DFT results

Ga dangling bond back-bonded to three As atoms near the HfO2/GaAs(110) interface, 1.0 Å into the GaAs from interface 1, the upper (110) face of GaAs against HfO2, total charge 0, reaction: Ga• + H2 → Ga-H + H by HSE06 (remark: one path at one site in one model; an end point may not be fully relaxed; not checked against measurements) => E(separated products) − E(separated reactants) 1.44 eV
Ge3≡Ge• center near the Ge(001)/nitrided GeO2 interface, 0.9 Å into the Ge from interface 2, total charge 0, reaction: Ge• + H2 → Ge-H + H by r²SCAN (remark: one path at one site in one model; not checked against measurements) => E(separated products) − E(separated reactants) 1.76 eV
SiO2 on Si0.75Ge0.25(001) strained to Si, Si dangling bond (backed by two Si and one Ge, a centre of the Pb family) near the interface, 0.9 Å into the Si0.75Ge0.25 from interface 1, total charge 0, reaction: Si• + H2 → Si-H + H by HSE06 (remark: one path at one site in one model; this method missed its lab check) => E(separated products) − E(separated reactants) 1.09 eV
Ga dangling bond back-bonded to three N atoms near the interface of Si3N4 on the polar faces of Al0.25Ga0.75N, 0.6 Å into the Al0.25Ga0.75N from interface 1, the metal face, (0001), of Al0.25Ga0.75N against Si3N4, total charge 0, reaction: Ga• + H2 → Ga-H + H by RPBE (remark: one path at one site in one model; an end point may not be fully relaxed; not checked against measurements) => E(separated products) − E(separated reactants) 1.33 eV
unsaturated bond on a Si atom bonded to three other Si atoms, close to the interface of Si2N2O on Si(001), 1.0 Å into the Si from interface 2, total charge 0, reaction: Si• + HF → Si-F + H by LC-ωPBE (remark: one path at one site in one model; an end point may not be fully relaxed; not checked against measurements) => E(separated products) − E(separated reactants) 0.43 eV
dangling bond on Si back-bonded to one Ge, one O and one Si near the interface between SiO2 and Si0.5Ge0.5(001) strained to the Si lattice, 0.7 Å into the Si0.5Ge0.5 from interface 2, total charge 0, reaction: Si• + HF → Si-F + H by HISS (remark: one path at one site in one model; an end point may not be fully relaxed; not checked against measurements) => E(separated products) − E(separated reactants) 0.25 eV
three-coordinated Si defect (2 × Si, 1 × O neighbors) near the interface of Si(001) with Al2O3, 0.6 Å into the Si from interface 1, the upper (001) face of Si against Al2O3, total charge 0, reaction: Si-H + HCl → Si-Cl + H2 by RPBE (remark: one path at one site in one model; not checked against measurements) => E(separated products) − E(separated reactants) 0.28 eV
a Si dangling bond (backed by two Ge and one O) near the interface of HfO2/SiO2 on Si0.75Ge0.25(001) strained to Si, 0.4 Å into the Si0.75Ge0.25 from interface 4, the lower (001) face of Si0.75Ge0.25 against SiO2, total charge 0, reaction: Si• + HCl → Si-Cl + H by LC-ωPBE (remark: one path at one site in one model; not checked against measurements) => E(separated products) − E(separated reactants) 0.07 eV
a Si dangling bond (backed by three O) near the interface of SiO2 on Si(001) (model 2), 2.6 Å into the amorphous SiO2 from interface 1, total charge 0, reaction: Si• + HCl → Si-Cl + H by HSE06 (remark: one path at one site in one model; the dangling bond's spin starts on another atom; not checked against measurements) => E(separated products) − E(separated reactants) 0.06 eV
Ga DB (As_2O back-bonded) near Al2O3/GaAs(001) with Ga termination, 0.5 Å into the GaAs from interface 2, the lower cation-terminated (001) face of GaAs against Al2O3, total charge 0, reaction: Ga• + H2 → Ga-H + H by HISS (remark: one path at one site in one model; not checked against measurements) => E(separated products) − E(separated reactants) 1.19 eV
dangling bond on an As atom back-bonded to one As, one Ga and one In, near the interface between Al2O3 and In0.5Ga0.5As(001) terminated by As, 1.4 Å into the In0.5Ga0.5As from interface 2, the lower As-terminated (001) face of In0.5Ga0.5As against Al2O3, total charge 0, reaction: As-H + HCl → As-Cl + H2 by r²SCAN (remark: one path at one site in one model; not checked against measurements) => E(separated products) − E(separated reactants) 0.15 eV